DFT results

1. gaseous RhOCl, name: chlorooxorhodium: ωB97M-V//ωB97X-D3(BJ) ΔE_elec (quintet − triplet) 0.51 eV
2. gaseous MoBr(CO)2⁺, triplet, cation of: bromodicarbonylmolybdenum: ωB97M-V//ωB97X-D3(BJ) (remark: a ground state's spin is unsure) ΔE_elec (quintet − triplet) 0.13 eV
3. gaseous RuMeCl2⁺, triplet, cation of: dichloro(methyl)ruthenium: ωB97M-V//ωB97X-D3(BJ) (remark: a ground state's spin is unsure) ΔE_elec (quintet − triplet) 0.07 eV
4. gaseous RuI(CO)⁺, triplet, cation of: carbonyliodoruthenium: B2GP-PLYP-D3(BJ)//ωB97X-D3(BJ) ΔE_elec (quintet − triplet) 0.46 eV
5. gaseous Ru(MeCp)⁻, triplet, anion of: (methylcyclopentadienyl)ruthenium: r²SCAN-D4//ωB97X-D3(BJ) (remark: a ground state's spin is unsure) ΔE_elec (quintet − triplet) 0.04 eV
6. gaseous WF2, name: tungsten difluoride: PBE0-D3(BJ)//ωB97X-D3(BJ) (remark: a ground state's spin is unsure) ΔE_elec (quintet − triplet) 0.05 eV
7. gaseous Mo(iPrCp)H, name: hydrido(isopropylcyclopentadienyl)molybdenum: B2GP-PLYP-D3(BJ)//ωB97X-D3(BJ) (remark: a ground state's spin is unsure) ΔE_elec (quintet − triplet) 0.22 eV
8. gaseous WCpH, name: (cyclopentadienyl)hydridotungsten: r²SCAN-D4//ωB97X-D3(BJ) ΔE_elec (quintet − triplet) 0.27 eV
9. gaseous ReOCl, name: chlorooxorhenium: B2GP-PLYP-D3(BJ)//ωB97X-D3(BJ) ΔE_elec (quintet − triplet) 0.46 eV
10. gaseous Ru(NH2)2, name: diamidoruthenium: B2GP-PLYP-D3(BJ)//ωB97X-D3(BJ) (remark: a ground state's spin is unsure) ΔE_elec (quintet − triplet) 0.16 eV
11. gaseous V(OH)2⁻, triplet, anion of: dihydroxovanadium: B2GP-PLYP-D3(BJ)//ωB97X-D3(BJ) (remark: a ground state's spin is unsure) ΔE_elec (quintet − triplet) 0.11 eV
12. gaseous PdOBr⁺, triplet, cation of: bromooxopalladium: B2GP-PLYP-D3(BJ)//ωB97X-D3(BJ) (remark: a ground state's spin is unsure) ΔE_elec (quintet − triplet) 0.10 eV
13. gaseous RhO⁻, triplet, anion of: rhodium monoxide: r²SCAN-D4//ωB97X-D3(BJ) ΔE_elec (quintet − triplet) 0.60 eV
14. gaseous Mo(NMe2)3⁻, triplet, anion of: tris(dimethylamido)molybdenum: PBE0-D3(BJ)//ωB97X-D3(BJ) ΔE_elec (quintet − triplet) 0.38 eV
15. gaseous PdO2, name: palladium dioxide: PBE0-D3(BJ)//ωB97X-D3(BJ) (remark: a ground state's spin is unsure) ΔE_elec (quintet − triplet) 0.14 eV
16. gaseous WF2Cl⁻, triplet, anion of: chlorodifluorotungsten: r²SCAN-D4//ωB97X-D3(BJ) ΔE_elec (quintet − triplet) 0.07 eV
17. gaseous RuF3⁺, triplet, cation of: ruthenium trifluoride: PBE0-D3(BJ)//ωB97X-D3(BJ) (remark: a ground state's spin is unsure) ΔE_elec (quintet − triplet) -0.02 eV
18. gaseous Fe(CO)(NO)⁺, triplet, cation of: carbonyl(nitrosyl)iron: B2GP-PLYP-D3(BJ)//ωB97X-D3(BJ) (remark: a ground state's spin is unsure) ΔE_elec (quintet − triplet) -0.29 eV
19. gaseous MoCp(CO)2⁺, triplet, cation of: dicarbonyl(cyclopentadienyl)molybdenum: B2GP-PLYP-D3(BJ)//ωB97X-D3(BJ) (remark: a ground state's spin is unsure) ΔE_elec (quintet − triplet) 0.62 eV
20. gaseous IrI2⁺, triplet, cation of: iridium diiodide: B2GP-PLYP-D3(BJ)//ωB97X-D3(BJ) (remark: a ground state's spin is unsure) ΔE_elec (quintet − triplet) 0.07 eV
21. gaseous RuCl3⁺, triplet, cation of: ruthenium trichloride: B2GP-PLYP-D3(BJ)//ωB97X-D3(BJ) ΔE_elec (quintet − triplet) 0.21 eV